Computed values

Compound; Symmetry; Functional; Theoretical band-gap energy [eV]
LaAlSn2; P-3m1; HSE; 0.00